Calculated properties

Crystal & Symmetry & Theory & Softest optical mode frequency at q = 0 (negative if unstable) [1/cm] \\
\hline
Cu1 Rh1 Ti2 & #123 & MACE-MPA-0 (machine-learned potential) & 96.86 \\